Simulation summary

- antipolar Pbca phase of HfO2 with 6.25% cation-site Y and 3.12% anion-site F substitution, fully relaxed Hf30Y2O62F2 supercell, one special quasi-random structure: DFT-r2SCAN (remark: not checked against measurements) calculated VBM–CBM gap (counting any defect levels) 4.84 eV
- Sc-substituted wurtzite GaN (25% cation-site substitution), (0001) film, in-plane biaxial strain -3%, a single quasi-random Ga36Sc12N48 configuration: DFT-r2SCAN (remark: the same calculation in HSE06 missed its lab check) calculated VBM–CBM gap (counting any defect levels) 3.04 eV
- layered hexagonal AlN alloyed with Ca and Ge (8.33% and 8.33% of the cation sublattice, respectively), flat layers imposed, fully relaxed Al40Ca4Ge4N48 supercell, one special quasi-random structure: HSE06 on r2SCAN+rVV10 geometries (remark: this method missed its lab check) calculated VBM–CBM gap (counting any defect levels) 3.53 eV
- vacancy-compensated Sr-doped Pca2₁ Hf0.5Zr0.5O2, Sr on 3.12% of cation sites and vacancies on 1.56% of O sites, (111) film, in-plane biaxial strain -2%, a single quasi-random Zr16Hf15SrO63 configuration: HSE06 on r2SCAN+rVV10 geometries (remark: not checked against measurements) calculated VBM–CBM gap (counting any defect levels) 5.21 eV
- wurtzite-structure GaN containing 4.17 at.% magnesium and 4.17 at.% hafnium relative to total cations, no applied stress, one quasirandom Ga44Mg2Hf2N48 supercell, single-domain homogeneous reversal by way of the h-BN-type structure: HSE06 on r2SCAN+rVV10 geometries calculated VBM–CBM gap (at the transition state) 2.68 eV
- polar o-ZrO2 co-doped on the cation sublattice with Y (6.25%) and Ta (6.25%), fully relaxed Zr28Y2Ta2O64 supercell, one special quasi-random structure: HSE06 on r2SCAN+rVV10 geometries (remark: not checked against measurements) calculated VBM–CBM gap (counting any defect levels) 5.27 eV
- Ce-substituted ZrO2 with the tetragonal P42/nmc structure and an Ce cation fraction of 6.25%, epitaxial constraint: polar phase (111), biaxial strain -2%, orientation of lowest energy for this phase, 1 SQS, Zr30Ce2O64: DFT (LDA) (remark: not checked against measurements) calculated VBM–CBM gap (counting any defect levels) 2.59 eV
- w-GaN with 18.8% Hf and 6.25% compensating vacancies on the cation sublattice, fully relaxed Ga36Hf9N48 supercell, one special quasi-random structure: DFT-HSE06 (remark: this method missed its lab check) calculated VBM–CBM gap (counting any defect levels) 2.07 eV
- rutile TiO2 with 1 In for Ti and 1 interstitial H in 8 formula units, lowest arrangement found, stress-free, space group P1: DD-PBE0 on r2SCAN+rVV10 geometries (remark: not checked against measurements) calculated VBM–CBM gap 3.50 eV
- vacancy-compensated Ca-doped Pca2₁ Hf0.5Zr0.5O2, Ca on 3.12% of cation sites and vacancies on 1.56% of O sites, (111)-oriented film at +3% epitaxial strain, biaxial, one Zr16Hf15CaO63 special quasirandom structure, uniform switching through the Pbcm phase, oxygen ions passing through the cation planes: HSE06 on r2SCAN+rVV10 geometries calculated VBM–CBM gap (at the transition state) 4.99 eV
- wurtzite-structure GaN containing 8.33 at.% calcium and 8.33 at.% silicon relative to total cations, zero stress, one Ga40Ca4Si4N48 SQS supercell, best unconstrained minimum-energy path found for switching 48 f.u.: HSE06 on r2SCAN+rVV10 geometries calculated VBM–CBM gap (at the transition state) 2.92 eV
- 5-layer stack of MoS2 in AbA BcB CbC BcB AbA stacking, site letters run upward through the stack, cations lowercase and anions uppercase: rev-vdW-DF2 with spin-orbit coupling (remark: not checked against measurements) calculated VBM–CBM gap 0.93 eV